Simulation summary

| Formula | Symmetry | Theory | Static relative permittivity |
|---|---|---|---|
| SbSeBr | Pnma, #62 | r²SCAN+rVV10 | 66.2 |